Within PBEsol, In2BNP2 (space group Cm) (-0.75% uniaxial deformation along [001]) is found to have a lowest optical phonon at the zone centre (negative if imaginary) of 66.83 cm⁻¹.
VSc2C2 (space group C2/c) was studied in PBEsol, where its lowest optical phonon at the zone centre (negative if imaginary) equals 143.6 cm⁻¹, its electron-phonon coupling constant λ equals 0.259 and its electrons' mean free path at 300 K equals 5.614 nm.
ZnSiBi2 (space group I-42d) was studied in PET-OMat-S (machine-learned potential), where its lowest optical phonon at the zone centre (negative if imaginary) equals 31.72 cm⁻¹.
ordered Cs0.5K0.5InO (space group Cm) was studied in MACE-MPA-0 (machine-learned potential), where its lowest optical phonon at the zone centre (negative if imaginary) equals 43.10 cm⁻¹.
Within PBEsol, Sn2CdPbSe4 (space group P2/m) is found to have a lowest optical phonon at the zone centre (negative if imaginary) of 34.14 cm⁻¹.
AlCu4Mg (space group F-43m) (same cell size and shape as MgCu4In) was studied in HSE06, where its lowest optical phonon at the zone centre (negative if imaginary) equals 62.72 cm⁻¹.
TaAlCu4 (space group F-43m) was studied in PBEsol, where its lowest optical phonon at the zone centre (negative if imaginary) equals 66.09 cm⁻¹.
ordered Cd0.2Zn0.8S0.2Se0.8 (space group R3m) was studied in PET-OMat-S (machine-learned potential), where its lowest optical phonon at the zone centre (negative if imaginary) equals 31.46 cm⁻¹, its mean lattice thermal conductivity at 300 K equals 5.385 W/(m K), its lattice thermal conductivity across the c axis at 300 K equals 6.052 W/(m K), its lattice thermal conductivity along the c axis at 300 K equals 4.050 W/(m K) and its mean lattice thermal conductivity at 300 K with a single isotope of each element equals 5.534 W/(m K).
Within PBEsol, Ni5Al3 (space group Cmmm) (-1% biaxial strain in the (100) plane) is found to have a lowest optical phonon at the zone centre (negative if imaginary) of 133.8 cm⁻¹.
LuLiSTe (space group P3m1) was studied in MACE-MPA-0 (machine-learned potential), where its lowest optical phonon at the zone centre (negative if imaginary) equals 77.10 cm⁻¹.
YPd7 (space group Fm-3m) was studied in HSE06, where its lowest optical phonon at the zone centre (negative if imaginary) equals 84.78 cm⁻¹.
Within LDA, CeNaS2 (space group R-3m) (same cell size and shape as NaCeSe2) is found to have a lowest optical phonon at the zone centre (negative if imaginary) of 85.04 cm⁻¹.
Within PBEsol, GaAlZnSe2STe (space group P1) is found to have a lowest optical phonon at the zone centre (negative if imaginary) of 73.25 cm⁻¹, a mean electronic relative permittivity of 7.542 and a long-wavelength refractive index (mean over directions) of 2.746.
CuAuV2 (space group P4mm) was studied in SOGGA11, where its lowest optical phonon at the zone centre (negative if imaginary) equals 125.4 cm⁻¹.
Within PBEsol, ordered Mg0.4Zn0.6S0.6Te0.4 (space group R3m) (+1% uniaxial deformation along [1-100]) is found to have a lowest optical phonon at the zone centre (negative if imaginary) of 27.18 cm⁻¹.
Within PBEsol, GaHf2O (space group P6_3/mmc) is found to have a lowest optical phonon at the zone centre (negative if imaginary) of 56.68 cm⁻¹.